DFT results

Co1 Ni1 Pd1 V1 (Pmmm) by r2SCAN -> energy of formation -0.05 eV/atom
TiVPb2S8 (P-3m1) by r2SCAN (remark: doubtful: it includes the strain energy of another functional's geometry) -> energy of formation -0.60 eV/atom